Relaxed structures from a DFT study of interstitial B at the coincidence interface of IrAl(110) with O-terminated α-quartz SiO2(0001)

They can include metastable forms and reference structures, such as a clean host or a free molecule. Learned potentials proposed many of the starting structures, and made any amorphous part.

A periodic cell (Al63BIr63O72Si30), relaxed in r2SCAN with the first 38 atoms held:
229
Lattice="0 8.4671 0 -14.9678 0 0 -0.5509 -0.9643 24.3807" pbc="T T T"
Al -13.237 5.798 0.03
Ir -11.654 3.869 0.143
Al -4.306 5.952 0.079
Ir -8.662 8.091 0.149
Ir -5.742 3.913 0.219
Ir -14.893 3.962 0.206
Ir -8.649 4.043 0.19
Ir -2.746 4.045 0.237
Ir -14.695 8.234 0.212
Ir -11.917 8.236 0.198
Ir -2.844 8.154 0.217
Ir -5.69 8.269 0.213
Si -12.215 1.579 21.498
Si -9.733 5.807 21.552
Si -14.733 5.739 21.717
Si -7.29 1.727 21.75
Si -2.18 1.705 21.793
Si -4.706 5.992 21.775
O -13.592 0.952 21.983
O -0.994 4.904 22.312
O -10.976 5.304 22.412
O -5.91 1.82 22.624
O -8.476 5.984 22.592
O -3.346 6.146 22.655
O -8.473 1.477 22.832
O -11.264 1.665 22.831
O -3.3 1.253 22.92
O -0.937 1.65 22.893
O -5.817 5.534 22.92
O -13.713 5.913 22.992
Al -14.182 0.908 23.604
Al -2.096 5.154 23.636
Al -4.886 0.878 23.799
Al -7.585 5.045 23.811
Al -10.874 5.057 24.145
Al -10.785 0.637 24.218
Al -1.925 0.715 24.338
Al -7.863 0.76 24.372
Ir -8.779 1.662 2.143
Al -13.241 3.763 2.091
Al -10.245 3.79 2.132
Al -10.271 8.014 2.073
Al -1.266 8.019 2.15
Ir -14.769 1.71 2.209
Ir -11.75 1.67 2.181
Ir -5.773 1.687 2.206
Ir -2.778 1.677 2.19
Al -7.262 3.801 2.166
Al -4.262 3.779 2.19
Al -1.294 3.813 2.228
Ir -14.744 5.906 2.195
Ir -11.768 5.902 2.155
Ir -8.783 5.916 2.174
Ir -5.779 5.914 2.19
Ir -2.762 5.937 2.237
Al -13.28 8.04 2.217
Al -7.26 8.008 2.163
Al -4.271 8.041 2.222
Al -10.287 1.677 4.22
Al -7.272 1.676 4.231
Al -10.265 5.915 4.228
Al -7.289 5.92 4.234
Al -13.26 1.688 4.26
Al -4.263 1.682 4.268
Al -1.285 1.687 4.266
Ir -14.749 3.793 4.321
Ir -11.771 3.801 4.269
Ir -8.772 3.778 4.262
Ir -5.775 3.798 4.285
Ir -2.781 3.802 4.309
Al -13.273 5.914 4.251
Al -4.273 5.925 4.256
Al -1.266 5.927 4.288
Ir -14.761 8.042 4.324
Ir -11.767 8.013 4.279
Ir -8.784 8.035 4.264
Ir -5.777 8.025 4.293
Ir -2.764 8.035 4.321
Ir -11.76 1.671 6.348
Ir -8.777 1.675 6.331
Ir -5.773 1.664 6.348
Ir -8.77 5.902 6.331
Ir -14.766 1.68 6.422
Ir -2.773 1.683 6.388
Al -13.269 3.798 6.43
Al -10.271 3.793 6.378
Al -7.251 3.793 6.375
Al -4.305 3.797 6.395
Al -1.285 3.798 6.438
Ir -14.762 5.921 6.415
Ir -11.771 5.906 6.359
Ir -5.784 5.915 6.35
Ir -2.778 5.914 6.373
Al -10.288 8.023 6.381
Al -7.282 8.023 6.389
Al -4.257 8.03 6.423
Al -13.266 8.029 6.454
Al -1.291 8.041 6.484
Al -7.27 1.691 8.426
Ir -11.717 3.783 8.43
Ir -8.74 3.803 8.4
Ir -2.848 3.828 8.413
Al -10.246 5.92 8.448
Ir -8.783 8.029 8.409
Ir -5.808 8.019 8.444
Al -13.197 1.699 8.485
Al -10.251 1.67 8.483
Al -4.277 1.674 8.5
Ir -14.775 3.831 8.515
Ir -5.767 3.801 8.46
Al -7.272 5.903 8.498
Al -4.301 5.942 8.482
Ir -11.754 8.02 8.497
Ir -2.803 8.039 8.499
Al -13.258 5.909 8.551
Al -1.302 5.949 8.588
Ir -14.749 8.048 8.571
Al -1.286 1.691 8.655
Ir -5.815 1.598 10.462
Ir -8.73 1.68 10.48
Ir -11.703 5.791 10.495
Ir -8.752 5.942 10.521
Ir -5.819 5.889 10.538
Al -7.337 -0.419 10.603
Ir -2.964 1.418 10.629
Ir -11.611 1.637 10.574
Ir -14.479 1.825 10.574
Al -10.115 3.814 10.562
Ir -2.885 6.087 10.569
Ir -14.718 5.845 10.653
Ir -1.663 3.687 10.867
B -14.662 3.832 10.87
Ir -4.324 3.774 10.912
Ir -13.212 8.03 10.881
Al -7.188 3.615 11.193
Al -10.376 7.842 11.21
Al -0.973 -0.299 11.289
Al -4.551 7.886 11.355
Al -12.599 3.623 11.54
Al -7.288 5.899 12.544
Al -9.972 1.653 12.572
Al -4.612 1.804 12.61
Al -12.861 6.096 12.631
Al -2.102 5.265 12.79
Al -1.057 2.305 12.901
O -7.511 4.169 13.035
O -10.298 -0.059 13.053
O -4.887 0.014 13.116
O -1.067 0.383 13.084
O -12.886 4.298 13.207
O -2.199 3.758 13.817
O -9.495 2.604 13.913
O -2.02 6.572 13.936
O -6.895 6.881 13.874
O -14.708 2.56 14.004
O -12.188 6.808 14.041
O -4.463 2.482 14.173
Si -8.431 3.714 14.345
Si -11.128 -0.534 14.413
Si -5.86 -0.481 14.37
Si -1.342 -0.541 14.453
Si -13.712 3.685 14.513
Si -3.468 3.523 14.846
O -6.688 0.792 14.911
O -9.192 5.04 14.871
O -11.876 0.77 14.997
O -14.512 4.97 15.072
O -4.238 4.907 15.15
O -2.231 0.49 15.337
O -15.047 7.497 15.407
O -7.416 3.224 15.504
O -10.015 7.447 15.482
O -12.654 3.165 15.619
O -4.931 7.418 15.56
Si -6.923 1.819 16.133
Si -9.491 6.051 16.103
Si -12.059 1.79 16.235
O -2.784 2.956 16.19
Si -14.579 6.14 16.184
Si -4.501 6.042 16.274
Si -2.197 1.507 16.596
O -10.621 2.031 16.924
O -13.139 6.339 16.876
O -8.138 6.297 16.944
O -5.555 2.027 16.97
O -8.074 1.253 17.112
O -0.699 1.71 17.122
O -10.637 5.454 17.071
O -3.147 6.316 17.087
O -13.089 1.201 17.341
O -5.634 5.565 17.317
O -0.651 5.659 17.336
O -3.192 0.964 17.743
Si -9.471 1.437 17.893
Si -12.011 5.741 17.874
Si -7.077 5.726 18.014
Si -2.043 5.808 18.134
Si -14.464 1.423 18.156
Si -4.652 1.492 18.197
O -9.875 -0.009 18.481
O -12.463 4.336 18.524
O -7.517 4.273 18.56
O -5.375 0.228 18.862
O -2.516 4.434 18.855
O -14.831 0.091 18.994
O -9.296 2.454 19.134
O -11.804 6.813 19.059
O -14.354 2.67 19.176
O -4.473 2.685 19.271
O -7.005 6.719 19.296
O -1.907 6.913 19.294
Si -10.809 -0.553 19.687
Si -8.431 3.66 19.742
Si -13.311 3.76 19.771
Si -3.509 3.78 19.947
Si -6.216 -0.533 19.989
Si -0.934 -0.513 20.035
O -11.609 0.688 20.302
O -9.396 4.784 20.344
O -14.113 4.981 20.443
O -4.475 4.882 20.635
O -7.227 0.486 20.713
O -1.905 0.629 20.651
O -12.374 3.068 20.879
O -7.482 3.105 20.935
O -9.942 7.256 20.867
O -2.619 3.074 21.105
O -5.174 7.374 21.107
O -15.155 7.219 21.245

A periodic cell (Al63BIr63O72Si30), relaxed in r2SCAN with the first 38 atoms held:
229
Lattice="0 8.4671 0 -14.9678 0 0 -0.5509 -0.9643 24.3807" pbc="T T T"
Al -13.237 5.798 0.03
Ir -11.654 3.869 0.143
Al -4.306 5.952 0.079
Ir -8.662 8.091 0.149
Ir -5.742 3.913 0.219
Ir -14.893 3.962 0.206
Ir -8.649 4.043 0.19
Ir -2.746 4.045 0.237
Ir -14.695 8.234 0.212
Ir -11.917 8.236 0.198
Ir -2.844 8.154 0.217
Ir -5.69 8.269 0.213
Si -12.215 1.579 21.498
Si -9.733 5.807 21.552
Si -14.733 5.739 21.717
Si -7.29 1.727 21.75
Si -2.18 1.705 21.793
Si -4.706 5.992 21.775
O -13.592 0.952 21.983
O -0.994 4.904 22.312
O -10.976 5.304 22.412
O -5.91 1.82 22.624
O -8.476 5.984 22.592
O -3.346 6.146 22.655
O -8.473 1.477 22.832
O -11.264 1.665 22.831
O -3.3 1.253 22.92
O -0.937 1.65 22.893
O -5.817 5.534 22.92
O -13.713 5.913 22.992
Al -14.182 0.908 23.604
Al -2.096 5.154 23.636
Al -4.886 0.878 23.799
Al -7.585 5.045 23.811
Al -10.874 5.057 24.145
Al -10.785 0.637 24.218
Al -1.925 0.715 24.338
Al -7.863 0.76 24.372
Ir -8.766 1.665 2.15
Al -13.233 3.765 2.089
Al -10.232 3.792 2.131
Al -10.26 8.017 2.073
Al -1.264 8.024 2.146
Ir -14.763 1.716 2.197
Ir -11.736 1.673 2.178
Ir -5.769 1.691 2.213
Ir -2.777 1.681 2.191
Al -7.255 3.803 2.173
Al -4.262 3.782 2.194
Al -1.293 3.816 2.227
Ir -14.739 5.909 2.183
Ir -11.755 5.904 2.151
Ir -8.77 5.918 2.178
Ir -5.773 5.916 2.196
Ir -2.762 5.94 2.237
Al -13.272 8.044 2.212
Al -7.253 8.011 2.167
Al -4.27 8.046 2.224
Al -13.246 1.692 4.245
Al -10.267 1.68 4.223
Al -13.256 5.919 4.232
Al -10.246 5.919 4.23
Al -7.276 5.923 4.246
Al -7.255 1.681 4.253
Al -4.263 1.69 4.277
Al -1.277 1.694 4.257
Ir -14.737 3.799 4.302
Ir -11.752 3.804 4.265
Ir -8.756 3.781 4.272
Ir -5.764 3.804 4.304
Ir -2.774 3.808 4.314
Al -4.267 5.93 4.264
Al -1.259 5.933 4.275
Ir -14.752 8.047 4.3
Ir -11.748 8.017 4.27
Ir -8.766 8.039 4.273
Ir -5.766 8.03 4.304
Ir -2.76 8.042 4.323
Ir -11.742 1.673 6.338
Ir -8.763 1.68 6.349
Ir -11.752 5.912 6.346
Ir -8.75 5.906 6.345
Ir -14.746 1.674 6.384
Ir -5.751 1.668 6.379
Ir -2.763 1.698 6.388
Al -13.253 3.803 6.404
Al -10.253 3.796 6.389
Al -7.242 3.797 6.402
Al -4.271 3.804 6.425
Al -1.254 3.807 6.425
Ir -14.739 5.933 6.372
Ir -5.766 5.926 6.369
Ir -2.761 5.926 6.374
Al -13.244 8.034 6.423
Al -10.264 8.029 6.384
Al -7.261 8.034 6.413
Al -4.246 8.046 6.438
Al -1.274 8.05 6.466
Ir -11.723 3.793 8.424
Ir -8.742 3.802 8.438
Al -10.232 5.921 8.442
Ir -8.769 8.035 8.426
Al -13.197 1.712 8.46
Al -10.272 1.676 8.503
Al -7.261 1.698 8.467
Ir -14.746 3.805 8.462
Ir -5.752 3.796 8.451
Ir -2.77 3.873 8.462
Al -13.272 5.901 8.51
Al -7.249 5.904 8.529
Al -4.276 5.948 8.495
Al -1.249 5.957 8.539
Ir -14.705 8.049 8.515
Ir -11.743 8.029 8.475
Ir -5.777 8.034 8.479
Ir -2.773 8.078 8.494
Al -4.199 1.711 8.599
Al -1.327 1.712 8.587
Ir -11.728 5.8 10.446
Ir -14.673 1.726 10.473
Ir -8.786 1.664 10.499
Ir -5.768 1.655 10.509
Ir -8.76 5.943 10.53
Al -7.31 -0.405 10.613
Ir -11.724 1.714 10.566
Al -10.211 3.818 10.625
Ir -14.725 5.82 10.593
Ir -5.766 5.844 10.561
Ir -2.788 6.165 10.566
Ir -2.797 1.357 10.843
Ir -4.101 3.793 10.893
Ir -1.405 3.788 10.912
Ir -13.19 8.022 10.865
Al -7.258 3.618 11.149
Al -13.221 3.707 11.208
Al -10.42 7.873 11.169
Al -0.892 7.979 11.275
Al -4.533 7.867 11.379
B -2.732 3.116 12.308
Al -7.256 5.869 12.546
Al -10.041 1.652 12.58
Al -12.89 6.05 12.579
Al -4.683 1.711 12.672
Al -0.577 1.801 12.695
Al -2.071 5.397 12.755
O -10.364 -0.07 13.032
O -7.545 4.139 13.009
O -13.146 4.256 13.035
O -0.791 0.046 13.142
O -4.903 -0.059 13.17
O -2.655 3.827 13.607
O -9.539 2.587 13.921
O -6.884 6.789 13.928
O -12.185 6.705 14.007
O -14.843 2.509 14.089
O -2.048 6.47 14.104
O -4.733 2.462 14.222
Si -8.457 3.689 14.327
Si -5.89 -0.538 14.421
Si -13.783 3.65 14.445
Si -11.162 7.865 14.392
Si -1.297 7.812 14.55
O -6.756 0.718 14.937
Si -3.74 3.518 14.854
O -9.201 5.015 14.873
O -11.942 0.675 14.995
O -14.541 4.91 15.114
O -4.448 4.892 15.246
O -2.186 0.494 15.274
O -12.631 3.128 15.459
O -7.438 3.19 15.477
O -10.032 7.407 15.459
O -15.067 7.423 15.579
O -4.952 7.435 15.641
O -2.803 2.971 16.036
Si -6.965 1.791 16.125
Si -9.475 6.034 16.1
Si -12.097 1.769 16.172
Si -14.564 6.039 16.267
Si -4.526 6.063 16.359
Si -2.215 1.539 16.514
O -10.668 2.005 16.886
O -13.101 6.26 16.889
O -8.103 6.296 16.917
O -5.603 2.028 16.971
O -3.091 6.27 17.044
O -8.116 1.252 17.114
O -0.754 1.789 17.117
O -10.585 5.438 17.114
O -13.155 1.251 17.286
O -0.611 5.547 17.436
O -5.599 5.633 17.478
O -3.229 0.999 17.648
Si -9.521 1.437 17.877
Si -11.971 5.7 17.902
Si -14.514 1.452 18.131
Si -7.099 5.743 18.053
Si -4.681 1.474 18.176
Si -2.038 5.765 18.153
O -9.909 -0.012 18.472
O -12.435 4.294 18.538
O -7.545 4.278 18.558
O -5.377 0.186 18.83
O -2.57 4.404 18.849
O -14.884 0.103 18.945
O -9.345 2.466 19.11
O -11.802 6.784 19.082
O -14.367 2.666 19.186
O -4.496 2.64 19.283
O -7.085 6.735 19.336
O -1.928 6.894 19.293
Si -10.817 -0.561 19.694
Si -8.462 3.652 19.734
Si -13.314 3.748 19.778
Si -6.226 -0.538 19.984
Si -0.95 -0.519 20.018
Si -3.546 3.753 19.955
O -11.62 0.681 20.301
O -9.414 4.782 20.343
O -14.109 4.974 20.446
O -4.499 4.86 20.649
O -7.213 0.499 20.705
O -1.913 0.623 20.651
O -12.376 3.067 20.889
O -7.508 3.094 20.922
O -9.937 7.26 20.871
O -2.629 3.069 21.104
O -5.172 7.365 21.088
O -15.146 7.214 21.215

A periodic cell (Al63BIr63O72Si30), relaxed in r2SCAN with the first 38 atoms held:
229
Lattice="0 8.4671 0 -14.9678 0 0 -0.5509 -0.9643 24.3807" pbc="T T T"
Al -13.237 5.798 0.03
Ir -11.654 3.869 0.143
Al -4.306 5.952 0.079
Ir -8.662 8.091 0.149
Ir -5.742 3.913 0.219
Ir -14.893 3.962 0.206
Ir -8.649 4.043 0.19
Ir -2.746 4.045 0.237
Ir -14.695 8.234 0.212
Ir -11.917 8.236 0.198
Ir -2.844 8.154 0.217
Ir -5.69 8.269 0.213
Si -12.215 1.579 21.498
Si -9.733 5.807 21.552
Si -14.733 5.739 21.717
Si -7.29 1.727 21.75
Si -2.18 1.705 21.793
Si -4.706 5.992 21.775
O -13.592 0.952 21.983
O -0.994 4.904 22.312
O -10.976 5.304 22.412
O -5.91 1.82 22.624
O -8.476 5.984 22.592
O -3.346 6.146 22.655
O -8.473 1.477 22.832
O -11.264 1.665 22.831
O -3.3 1.253 22.92
O -0.937 1.65 22.893
O -5.817 5.534 22.92
O -13.713 5.913 22.992
Al -14.182 0.908 23.604
Al -2.096 5.154 23.636
Al -4.886 0.878 23.799
Al -7.585 5.045 23.811
Al -10.874 5.057 24.145
Al -10.785 0.637 24.218
Al -1.925 0.715 24.338
Al -7.863 0.76 24.372
Ir -8.772 1.657 2.146
Al -13.244 3.757 2.091
Al -10.24 3.784 2.129
Al -10.266 8.008 2.072
Ir -14.774 1.706 2.202
Ir -11.747 1.666 2.177
Ir -5.771 1.681 2.213
Ir -2.782 1.671 2.2
Al -7.255 3.795 2.173
Al -4.263 3.772 2.199
Al -1.3 3.806 2.233
Ir -14.749 5.9 2.189
Ir -11.765 5.895 2.153
Ir -8.777 5.91 2.177
Ir -5.774 5.907 2.198
Ir -2.768 5.928 2.248
Al -13.282 8.034 2.213
Al -7.255 8.001 2.166
Al -4.272 8.034 2.227
Al -1.27 8.011 2.15
Al -13.26 1.679 4.245
Al -10.28 1.668 4.215
Al -7.264 1.668 4.244
Al -13.275 5.904 4.238
Al -10.26 5.906 4.226
Al -7.279 5.908 4.243
Al -4.268 1.673 4.282
Al -1.289 1.677 4.267
Ir -14.755 3.782 4.314
Ir -11.766 3.792 4.263
Ir -8.768 3.769 4.265
Ir -5.766 3.788 4.306
Ir -2.783 3.789 4.336
Al -4.273 5.91 4.277
Al -1.27 5.913 4.293
Ir -14.767 8.031 4.308
Ir -11.764 8.004 4.269
Ir -8.775 8.026 4.266
Ir -5.772 8.014 4.304
Ir -2.769 8.021 4.338
Ir -11.753 1.656 6.333
Ir -8.781 1.662 6.336
Ir -11.768 5.897 6.346
Ir -8.764 5.891 6.333
Ir -14.76 1.655 6.391
Ir -5.766 1.651 6.366
Ir -2.774 1.666 6.411
Al -13.264 3.787 6.401
Al -10.269 3.78 6.383
Al -7.264 3.778 6.381
Ir -14.758 5.908 6.388
Ir -5.775 5.898 6.37
Ir -2.776 5.892 6.414
Al -13.267 8.011 6.428
Al -10.279 8.011 6.371
Al -7.272 8.012 6.403
Al -4.263 3.779 6.468
Al -1.288 3.783 6.475
Al -4.262 8.013 6.452
Al -1.286 8.018 6.487
Al -13.197 1.684 8.438
Al -7.291 1.664 8.434
Ir -11.737 3.778 8.426
Ir -8.762 3.783 8.425
Ir -5.809 3.774 8.434
Al -10.246 5.898 8.426
Ir -8.796 8.018 8.414
Al -10.285 1.66 8.502
Ir -14.737 3.789 8.469
Al -13.292 5.881 8.534
Al -7.287 5.89 8.506
Al -4.291 5.903 8.526
Ir -14.726 8.012 8.538
Ir -11.755 8.004 8.469
Ir -5.807 8.001 8.47
Ir -2.79 8.018 8.528
Al -4.265 1.658 8.552
Al -1.314 1.67 8.585
Ir -2.792 3.791 8.594
Al -1.269 5.906 8.581
Ir -11.713 5.786 10.448
Ir -5.839 1.58 10.47
Ir -14.618 1.665 10.453
Ir -8.787 1.659 10.492
Ir -8.793 5.926 10.524
Ir -5.83 5.892 10.541
Ir -11.724 1.727 10.571
Al -10.213 3.799 10.621
Ir -2.793 6.026 10.586
Al -7.368 8.037 10.619
Ir -2.879 1.486 10.676
Ir -14.765 5.907 10.678
Ir -13.152 8.016 10.833
Ir -1.164 3.725 11.001
Ir -4.447 3.766 10.965
Al -1.071 -0.409 11.224
Al -7.261 3.612 11.162
Al -13.225 3.725 11.202
Al -10.408 7.881 11.163
Al -4.442 7.866 11.329
B -2.828 3.55 12.133
Al -7.27 5.881 12.547
Al -10.016 1.656 12.578
Al -4.639 1.758 12.622
Al -12.892 6.061 12.582
Al -0.498 1.904 12.693
Al -1.693 5.476 12.744
O -10.365 -0.056 13.03
O -7.558 4.155 13.016
O -13.081 4.256 13.04
O -4.875 -0.02 13.111
O -0.87 0.178 13.099
O -2.662 4.007 13.514
O -9.548 2.603 13.921
O -6.879 6.847 13.89
O -12.203 6.743 14.005
O -14.76 2.513 14.133
O -1.943 6.534 14.086
O -4.601 2.453 14.198
Si -8.471 3.708 14.333
Si -5.859 -0.494 14.37
Si -11.172 7.896 14.392
Si -1.254 -0.564 14.534
Si -13.723 3.683 14.461
Si -3.673 3.594 14.782
O -6.713 0.773 14.891
O -9.212 5.04 14.866
O -11.936 0.721 14.987
O -14.506 4.966 15.067
O -4.468 4.902 15.236
O -2.161 0.534 15.295
O -12.588 3.185 15.505
O -7.454 3.21 15.484
O -10.051 7.428 15.464
O -14.992 7.505 15.532
O -4.935 7.46 15.593
O -2.692 3.065 15.946
Si -6.956 1.807 16.107
Si -9.485 6.054 16.099
Si -12.075 1.798 16.184
Si -14.546 6.099 16.227
Si -4.532 6.088 16.327
Si -2.18 1.626 16.489
O -10.64 2.01 16.889
O -13.094 6.28 16.885
O -8.113 6.313 16.911
O -5.609 2.054 16.968
O -3.104 6.292 17.028
O -8.101 1.227 17.084
O -0.722 1.838 17.115
O -10.587 5.447 17.114
O -13.132 1.271 17.295
O -0.619 5.603 17.372
O -5.607 5.676 17.45
O -3.211 1.113 17.62
Si -9.492 1.432 17.871
Si -11.971 5.713 17.901
Si -7.098 5.771 18.042
Si -14.497 1.471 18.132
Si -2.037 5.789 18.12
Si -4.672 1.519 18.166
O -9.891 -0.008 18.477
O -12.431 4.307 18.542
O -7.527 4.308 18.568
O -5.329 0.213 18.835
O -2.549 4.424 18.833
O -14.879 0.119 18.938
O -9.3 2.467 19.096
O -11.8 6.798 19.08
O -14.354 2.672 19.2
O -4.504 2.681 19.277
O -7.072 6.773 19.316
O -1.92 6.911 19.267
Si -10.809 -0.554 19.693
Si -8.443 3.664 19.734
Si -13.302 3.755 19.784
Si -3.526 3.772 19.943
Si -6.2 -0.516 19.973
Si -0.944 -0.511 20.009
O -11.611 0.689 20.3
O -9.413 4.782 20.342
O -14.102 4.979 20.449
O -4.479 4.875 20.642
O -7.198 0.515 20.691
O -1.911 0.62 20.653
O -12.367 3.071 20.895
O -7.503 3.104 20.933
O -9.937 7.261 20.873
O -2.62 3.067 21.091
O -5.17 7.369 21.09
O -15.147 7.211 21.205

A periodic cell (Al63BIr63O72Si30), relaxed in r2SCAN with the first 38 atoms held:
229
Lattice="0 8.4671 0 -14.9678 0 0 -0.5509 -0.9643 24.3807" pbc="T T T"
Al -13.237 5.798 0.03
Ir -11.654 3.869 0.143
Al -4.306 5.952 0.079
Ir -8.662 8.091 0.149
Ir -5.742 3.913 0.219
Ir -14.893 3.962 0.206
Ir -8.649 4.043 0.19
Ir -2.746 4.045 0.237
Ir -14.695 8.234 0.212
Ir -11.917 8.236 0.198
Ir -2.844 8.154 0.217
Ir -5.69 8.269 0.213
Si -12.215 1.579 21.498
Si -9.733 5.807 21.552
Si -14.733 5.739 21.717
Si -7.29 1.727 21.75
Si -2.18 1.705 21.793
Si -4.706 5.992 21.775
O -13.592 0.952 21.983
O -0.994 4.904 22.312
O -10.976 5.304 22.412
O -5.91 1.82 22.624
O -8.476 5.984 22.592
O -3.346 6.146 22.655
O -8.473 1.477 22.832
O -11.264 1.665 22.831
O -3.3 1.253 22.92
O -0.937 1.65 22.893
O -5.817 5.534 22.92
O -13.713 5.913 22.992
Al -14.182 0.908 23.604
Al -2.096 5.154 23.636
Al -4.886 0.878 23.799
Al -7.585 5.045 23.811
Al -10.874 5.057 24.145
Al -10.785 0.637 24.218
Al -1.925 0.715 24.338
Al -7.863 0.76 24.372
Al -13.24 3.765 2.089
Al -10.243 3.791 2.134
Al -10.268 8.018 2.072
Al -1.271 8.022 2.144
Ir -14.771 1.715 2.201
Ir -11.747 1.673 2.182
Ir -8.78 1.665 2.151
Ir -5.782 1.691 2.212
Ir -2.786 1.681 2.189
Al -7.266 3.803 2.172
Al -4.271 3.782 2.193
Al -1.301 3.816 2.225
Ir -14.747 5.908 2.183
Ir -11.764 5.903 2.15
Ir -8.783 5.918 2.177
Ir -5.788 5.917 2.192
Ir -2.772 5.94 2.233
Al -13.279 8.043 2.211
Al -7.264 8.013 2.165
Al -4.28 8.046 2.221
Al -10.292 1.684 4.237
Al -13.27 5.915 4.23
Al -10.261 5.917 4.229
Al -7.3 5.924 4.244
Al -13.258 1.693 4.252
Al -7.28 1.684 4.251
Al -4.279 1.69 4.27
Al -1.29 1.692 4.26
Ir -14.753 3.798 4.305
Ir -11.771 3.805 4.268
Ir -8.777 3.782 4.276
Ir -5.788 3.805 4.298
Ir -2.79 3.808 4.309
Al -4.288 5.93 4.253
Al -1.276 5.93 4.268
Ir -14.766 8.044 4.299
Ir -11.762 8.017 4.27
Ir -8.787 8.042 4.274
Ir -5.79 8.032 4.298
Ir -2.776 8.04 4.312
Ir -11.773 5.906 6.343
Ir -8.78 5.91 6.349
Ir -14.759 1.674 6.396
Ir -11.774 1.684 6.361
Ir -8.789 1.686 6.357
Ir -5.783 1.676 6.369
Ir -2.787 1.687 6.374
Al -13.275 3.79 6.419
Al -10.281 3.796 6.401
Al -7.27 3.802 6.411
Al -4.31 3.803 6.4
Al -1.277 3.795 6.423
Ir -14.763 5.924 6.373
Ir -5.798 5.926 6.359
Ir -2.788 5.927 6.362
Al -13.25 8.041 6.399
Al -10.29 8.036 6.387
Al -7.293 8.037 6.411
Al -4.281 8.046 6.41
Al -1.292 8.051 6.446
Ir -11.758 3.79 8.447
Ir -8.774 3.814 8.445
Ir -2.827 3.822 8.415
Ir -11.774 8.041 8.446
Ir -8.796 8.047 8.427
Al -10.312 1.676 8.523
Al -7.281 1.706 8.47
Ir -14.782 3.782 8.49
Ir -5.762 3.808 8.471
Al -13.278 5.902 8.475
Al -10.269 5.934 8.461
Al -7.286 5.913 8.53
Al -4.321 5.946 8.457
Al -1.319 5.922 8.513
Ir -14.726 8.043 8.488
Ir -5.803 8.043 8.461
Ir -2.792 8.072 8.472
Al -13.281 1.699 8.592
Al -4.255 1.688 8.555
Al -1.312 1.709 8.59
Ir -11.793 5.825 10.45
Ir -8.796 1.697 10.498
Ir -5.78 1.666 10.503
Ir -14.76 5.834 10.488
Ir -5.802 5.9 10.55
Ir -8.79 5.965 10.539
Ir -2.933 6.148 10.532
Al -7.34 -0.377 10.611
Ir -11.739 1.717 10.601
Al -10.253 3.838 10.635
Al -1.197 8.006 10.63
Ir -2.836 1.525 10.741
Ir -14.811 1.736 10.708
Ir -1.478 3.905 10.818
Ir -4.167 3.831 10.895
Ir -13.264 7.986 11.021
Al -7.249 3.658 11.144
Al -13.254 3.733 11.221
Al -10.461 7.889 11.178
Al -4.548 7.944 11.367
B -14.427 0.335 12.371
Al -10.013 1.67 12.595
Al -4.54 1.822 12.635
Al -7.262 5.921 12.551
Al -2.141 5.465 12.736
Al -12.781 6.094 12.654
Al -1.25 2.717 12.845
O -10.326 -0.054 13.048
O -7.536 4.187 13.007
O -13.2 4.336 13.039
O -4.844 0.035 13.146
O -15.001 0.102 13.544
O -2.347 3.99 13.776
O -9.513 2.618 13.931
O -1.874 6.743 13.882
O -6.817 6.861 13.9
O -14.977 2.691 14.062
O -12.044 6.654 14.1
O -4.512 2.555 14.18
Si -8.437 3.731 14.329
Si -5.823 -0.462 14.395
Si -11.086 7.882 14.429
Si -13.835 3.724 14.456
Si -1.092 -0.544 14.612
Si -3.556 3.638 14.836
O -6.69 0.797 14.903
O -9.179 5.062 14.87
O -11.92 0.674 14.998
O -2.045 0.672 15.142
O -14.49 5.023 15.156
O -4.358 4.986 15.174
O -12.69 3.108 15.427
O -7.41 3.243 15.477
O -9.942 7.476 15.501
O -4.896 7.5 15.626
O -15.186 7.431 15.879
Si -6.949 1.833 16.113
O -2.782 3.051 16.123
Si -9.435 6.069 16.114
Si -12.109 1.778 16.161
Si -4.47 6.113 16.327
Si -14.562 6.035 16.404
Si -2.18 1.596 16.487
O -10.683 2.033 16.879
O -8.059 6.295 16.927
O -5.606 2.049 16.985
O -13.091 6.287 16.983
O -3.027 6.275 17.021
O -8.128 1.273 17.059
O -10.562 5.471 17.11
O -0.744 1.809 17.155
O -13.152 1.246 17.281
O -5.549 5.655 17.436
O -3.225 0.964 17.549
O -0.576 5.432 17.543
Si -9.518 1.463 17.852
Si -11.927 5.71 17.94
Si -7.039 5.747 18.046
Si -14.496 1.455 18.147
Si -4.649 1.462 18.142
Si -2.027 5.754 18.174
O -9.887 0.02 18.478
O -12.383 4.295 18.565
O -7.482 4.288 18.571
O -5.336 0.175 18.815
O -2.598 4.424 18.879
O -14.856 0.109 18.969
O -9.321 2.503 19.073
O -11.745 6.781 19.125
O -14.332 2.67 19.195
O -4.45 2.602 19.274
O -7.036 6.737 19.33
O -1.921 6.914 19.284
Si -10.777 -0.54 19.71
Si -8.436 3.672 19.725
Si -13.29 3.758 19.79
Si -6.192 -0.527 19.977
Si -0.941 -0.511 20.022
Si -3.557 3.744 19.971
O -11.603 0.695 20.302
O -9.397 4.801 20.329
O -14.095 4.985 20.447
O -1.909 0.635 20.643
O -7.187 0.51 20.691
O -4.528 4.839 20.662
O -12.369 3.076 20.913
O -7.514 3.097 20.929
O -9.908 7.28 20.894
O -2.634 3.076 21.124
O -5.149 7.373 21.091
O -15.156 7.215 21.225
